## CeSeH (P63/mmc), Te substituting for Se, 1 in 8
DFT-PBEsol results
lattice constant a: 3.974 Å
lattice constant c: 7.849 Å
mean distance from the doped site to its 12 nearest neighbours: 3.052 Å
change in volume per atom: 2.195 %

## CaFeNiAs2, (100) film, ~8 Å thick
DFT-PBEsol results
remark: not the ground state
lattice constant a: 3.973 Å
lattice constant b: 10.20 Å
mean distance to the nearest neighbour: 2.409 Å
height between the outermost atoms: 6.760 Å